| formula | space group | system | method | remark | result |
|---|---|---|---|---|---|
| Na4AgI5(11-20) | R-3m | slab thickness = 6.7 Å | DFT-LDA | - | CBM depth below vacuum 2.65 eV |
| BaPd2Sb2(100) | P4/nmm | slab thickness = 7.1 Å | PET-OMat-S (machine-learned potential) | - | surface energy γ 0.57 J/m^2 |
| ordered Sc0.4In0.4Ga0.2N | R3m | V(Sc) (q = 0) center (site 1 of 2), 30-atom supercell | GGA-PBEsol | - | mean radial displacement of the defect's first coordination shell (positive outward) 0.138 Å; maximum atomic displacement in the host lattice 0.142 Å |
| Nb5Mo4Al | P4/mmm | - | HSE03 | - | density of electronic states g(E) within roughly 0.2 eV on either side of the Fermi level 0.457 states/eV per atom |
| Sn3AsTe2 | I4/mmm | - | GGA-PBEsol | - | incompressibility 51 GPa |
| Sc4CoZnGa2 | R-3m | neutral Ga-on-Sc antisite (14-fold site), 32-atom cell, from the pure elements | MACE-MPA-0 (machine-learned potential) | - | formation energy 0.74 eV |
| La2Pd6Al | - | thin (10-10)-oriented layer, ~10 Å thick, indexed on the ordered crystal's axes, outermost La replaced by Lu | DFT-LDA | - | work function Φ 4.12 eV |
| Cu2SnTe3 | Cm | Si(Cu) center, 1 of 10 replaced | r²SCAN | - | cell parameter a 7.671 Å; b 13.14 Å; cell parameter along the c axis 4.324 Å; mean distance between the dopant and its 4 nearest neighbours 2.573 Å; relative change in volume per atom 1.868 % |
| TiPt2Al | P4/mmm | neutral Al vacancy, 32-atom cell, from the pure elements | SCAN+rVV10 | doubtful: it includes the strain energy of another functional's geometry | formation energy 1.74 eV |
| 2H-WS2 | - | Ru(W) center, 1 of 8 replaced | SCAN | doubtful: it includes the strain energy of another functional's geometry | ΔE_sub 3.01 eV |
| LaTiSb2 | P4/nmm | - | N12 | - | density of electronic states g(E) within roughly 0.4 eV on either side of the Fermi level 0.880 states/eV per atom |
| Mg4HfAg5 | P4/mmm | (101) surface, 12.5 Å film | MACE-MPA-0 (machine-learned potential) | - | surface energy γ 1.08 J/m^2 |
| CsAlH2(100) | Cmcm | slab thickness = 5.9 Å | HSE | - | ionisation energy 1.97 eV |
| CdZn3Se3Te | P3m1 | - | Stillinger-Weber (force field) | - | elastic constant C44 22.63 GPa; Poisson's ratio νH in the Hill approximation 0.315; polycrystalline P-wave velocity 4.354 km s⁻¹; vt (polycrystal) 2.265 km s⁻¹; θD from the mean sound velocity 257.3 K |
| Zn3V2O8 | Cmce | Te(Zn) center (site 1 of 2), 1 of 6 replaced | r2SCAN+D3(BJ)-ATM | - | net spin magnetic moment per cell 2 μ_B; largest on-site spin moment 0.762 μ_B |
| HgCoS2 | R-3m | - | PET-OMat-S (machine-learned potential) | - | cell volume per atom 19.0 Å³/atom |